{"compound": "YPbPS", "space_group": "P4/mmm", "method": "LDA", "mean density of states in a window of roughly ±0.2 eV centred on E_F [states/eV per atom]": 0.058}
{"compound": "D022 niobium trialuminide", "system": "biaxially strained by +2.25% in the (001) plane", "method": "LDA", "mean density of states in a window of roughly ±0.2 eV centred on E_F [states/eV per atom]": 0.135, "E(ε) − E(0) [meV per atom]": 15.73, "average in-plane stress (σ_xx + σ_yy)/2 (tensile > 0) [GPa]": 7.120}
{"compound": "SrPd2As2", "space_group": "#129", "method": "optB88-vdW", "mean density of states in a window of roughly ±0.2 eV centred on E_F [states/eV per atom]": 0.523}
{"compound": "IrRhCu6", "space_group": "P-6m2", "system": "+2.4% biaxial strain in the (0001) plane", "method": "GGA-PBEsol", "mean density of states in a window of roughly ±0.2 eV centred on E_F [states/eV per atom]": 0.941, "average in-plane stress (σ_xx + σ_yy)/2 (tensile > 0) [GPa]": 7.633}
{"compound": "ordered W0.5Mo0.5N", "space_group": "#164", "system": "+1.5% uniaxial strain parallel to [0001]", "method": "r²SCAN", "mean density of states in a window of roughly ±0.2 eV centred on E_F [states/eV per atom]": 0.446, "average band velocity magnitude at E_F [10⁵ m/s]": 7.399}
{"compound": "TiPtSi2", "space_group": "#47", "method": "PBE+SOC", "mean density of states in a window of roughly ±0.2 eV centred on E_F [states/eV per atom]": 0.545, "average band velocity magnitude at E_F [10⁵ m/s]": 4.307}
{"compound": "VMoN2", "space_group": "#164", "system": "biaxially strained by +1.5% in the (0001) plane", "method": "WC", "mean density of states in a window of roughly ±0.2 eV centred on E_F [states/eV per atom]": 0.484, "average band velocity magnitude at E_F [10⁵ m/s]": 4.768, "E(ε) − E(0) [meV per atom]": 8.683, "average in-plane stress (σ_xx + σ_yy)/2 (tensile > 0) [GPa]": 10.20}
{"compound": "InNbS4", "space_group": "#187", "system": "+3% uniaxial strain parallel to [11-20]", "method": "PBE+D3(BJ)", "mean density of states in a window of roughly ±0.2 eV centred on E_F [states/eV per atom]": 1.026, "E(ε) − E(0) [meV per atom]": 3.751, "uniaxial stress (tension positive) [GPa]": 2.040}
{"compound": "IrAl", "space_group": "#156", "system": "biaxially strained by -3% in the (0001) plane", "method": "GGA-PBE", "mean density of states in a window of roughly ±0.2 eV centred on E_F [states/eV per atom]": 0.591, "E(ε) − E(0) [meV per atom]": 32.72, "average in-plane stress (σ_xx + σ_yy)/2 (tensile > 0) [GPa]": -13.04}
{"compound": "C15 ZrZn2", "space_group": "Fd-3m", "method": "optB88-vdW", "mean density of states in a window of roughly ±0.2 eV centred on E_F [states/eV per atom]": 1.244}
{"compound": "Au4InSn", "space_group": "C2", "method": "GGA-PBEsol", "mean density of states in a window of roughly ±0.2 eV centred on E_F [states/eV per atom]": 0.311}
{"compound": "CdNaO2", "space_group": "P4/mmm", "method": "LDA", "mean density of states in a window of roughly ±0.2 eV centred on E_F [states/eV per atom]": 0.968, "average band velocity magnitude at E_F [10⁵ m/s]": 2.008}
{"compound": "ordered Sn0.5Ge0.5", "space_group": "#186", "method": "rev-vdW-DF2", "remark": "doubtful", "mean density of states in a window of roughly ±0.2 eV centred on E_F [states/eV per atom]": 0.048}
{"compound": "GST124 (GeSb2Te4)", "space_group": "#166", "system": "biaxially strained by +2.4% in the (0001) plane", "method": "GGA-PBEsol", "mean density of states in a window of roughly ±0.2 eV centred on E_F [states/eV per atom]": 0.425, "E(ε) − E(0) [meV per atom]": 5.992, "average in-plane stress (σ_xx + σ_yy)/2 (tensile > 0) [GPa]": 1.062}
{"compound": "Ba2TiMoO6", "space_group": "#225", "system": "keeping the Pb2TiMoO6 lattice", "method": "GGA-PBEsol", "mean density of states in a window of roughly ±0.2 eV centred on E_F [states/eV per atom]": 0.327}
{"compound": "W4N3", "space_group": "I4/mmm", "system": "at 8 GPa", "method": "r²SCAN", "mean density of states in a window of roughly ±0.2 eV centred on E_F [states/eV per atom]": 0.686}